DFT results

1. CaCuBN in P4/nmm, neutral B vacancy, 32-atom cell, from the pure elements: PET-OMAD-S (machine-learned potential) defect formation enthalpy ΔH_f 2.31 eV